| Compound | Space group | Functional | Remark | Result |
|---|---|---|---|---|
| MgPH | #5 | HSE | or more | maximum effective mass of holes over all directions with the HSE06 hybrid functional 50 m0 |
| NbMoSb3Se2S2 | #2 | r²SCAN+D4 | - | total magnetic moment per atom 0.00 μB per atom |